formula & symmetry & functional & remark & mixing enthalpy with respect to C2/m HgPb2Cl4 and C2/m HgPb2I4 [meV/atom] \\
\hline
HgPb2I2Cl2 & Cm, No. 8 & r2SCAN & doubtful: the cell and its end members may not have kept one structure & 2.455 \\